Simulation summary

compound; case; method; remark; result
hydrogen interstitial (H_i) in amorphous In-Zn oxide with In:Zn = 2:1; E_F at the CBM, referenced to ½H2; DFT-r2SCAN; "a learned potential made the glass; the activation energy is too high, to judge by measurements"; standard deviation over samples of the lowest formation energy plus long-range migration barrier (charge +1) 0.04 eV
interstitial H in amorphous In-Ga-Zn oxide (In:Ga:Zn = 1:1:4); Fermi level at the conduction band minimum, against ½H2; DFT-r2SCAN; "a learned potential made the glass; the activation energy is too high, to judge by measurements"; standard deviation over samples of the lowest formation energy plus long-range migration barrier (charge +1) 0.10 eV
H interstitial in amorphous In-Ga-Zn-O (In:Ga:Zn = 3:1:2); E_F at the CBM, referenced to ½H2; HSE06 (relaxed in HSE06); "a learned potential made the glass; the activation energy is too high, to judge by measurements"; standard deviation over samples of the lowest formation energy plus long-range migration barrier (charge +1) 0.16 eV
H interstitial in amorphous InGaZnO4 (cooling rate 3 K/ps); E_F at the CBM, referenced to ½H2; HISS; "a learned potential made the glass; the activation energy is too high, to judge by measurements"; standard deviation over samples of the lowest formation energy plus long-range migration barrier (charge +1) 0.08 eV
H interstitial in amorphous In-Ga-Zn-O (In:Ga:Zn = 1:1:2); E_F at the CBM, referenced to ½H2; DFT-r2SCAN; "a learned potential made the glass; the activation energy is too high, to judge by measurements"; standard deviation over samples of the lowest formation energy plus long-range migration barrier (charge +1) 0.04 eV
H interstitial in amorphous In-Ga-Zn-O (In:Ga:Zn = 2:2:1); E_F at the CBM, referenced to ½H2; DFT-r2SCAN; "a learned potential made the glass; the activation energy is too high, to judge by measurements"; standard deviation over samples of the lowest formation energy plus long-range migration barrier (charge +1) 0.09 eV
H interstitial in amorphous In-Ga-Zn-O (In:Ga:Zn = 5:1:3); E_F at the CBM, referenced to ½H2; DD-PBE0; "a learned potential made the glass; the activation energy is too high, to judge by measurements"; standard deviation over samples of the lowest formation energy plus long-range migration barrier (charge +1) 0.04 eV
V_O defect in amorphous In-Ga-Zn oxide, In/Ga/Zn = 1/4/1; E_F at the CBM, referenced to ½O2; DD-PBE0; "a learned potential made the glass; not checked against measurements"; standard deviation over samples of the lowest formation energy plus long-range migration barrier (charge +2) 0.32 eV
hydrogen interstitial (H_i) in amorphous In-Ga oxide with In:Ga = 3:1; E_F at the CBM, referenced to ½H2; HSE06 (relaxed in HSE06); "a learned potential made the glass; the activation energy is too high, to judge by measurements"; standard deviation over samples of the lowest formation energy plus long-range migration barrier (charge +1) 0.08 eV
H interstitial in amorphous In-Ga-Zn-O (In:Ga:Zn = 1:3:6); E_F at the CBM, referenced to ½H2; HSE06 (relaxed in HSE06); "a learned potential made the glass; the activation energy is too high, to judge by measurements"; standard deviation over samples of the lowest formation energy plus long-range migration barrier (charge +1) 0.07 eV
V_O defect in amorphous In-Ga-Zn oxide, In/Ga/Zn = 1/2/1; E_F at the CBM, referenced to ½O2; DD-PBE0; "a learned potential made the glass; not checked against measurements"; standard deviation over samples of the lowest formation energy plus long-range migration barrier (charge +2) 0.33 eV
H interstitial in amorphous In-Ga-Zn-O (In:Ga:Zn = 2:1:2); E_F at the CBM, referenced to ½H2; DD-PBE0; "a learned potential made the glass; the activation energy is too high, to judge by measurements"; standard deviation over samples of the lowest formation energy plus long-range migration barrier (charge +1) 0.13 eV